Computed values

When a Ga atom (bonded to 4 O at 1.80 to 1.89 Å) in InGaZnO4 quenched into the amorphous state at 3 K ps⁻¹ (defect-free, quenched sample 5) is calculated with r2SCAN meta-GGA (remark: such values missed their lab check; a learned potential made the glass), the nuclear quadrupole coupling constant C_Q of ⁷¹Ga is 16.3 MHz and the electric field gradient asymmetry parameter is 0.72.